Task: estimate the HSE06 result for substitutional C on the O site in zincite (OZn) (charge -1, spin 1/2, about C1 symmetry, nucleus: Zn with 1 C at 1.96 Å and 3 O at 1.98 to 2.03 Å, 1.96 Å from the atom with the most spin).
Answer: ⁶⁷Zn quadrupolar coupling constant CQ -16.6 MHz, asymmetry parameter η 0.45, net unpaired spin inside the atomic Voronoi polyhedron 0.066 electrons, integrated s spin density inside the atomic PAW sphere 0.018 electrons, Np↑ − Np↓ in the atom's PAW sphere 0.025 electrons and atomic d spin population ρd (PAW sphere) 0.021 electrons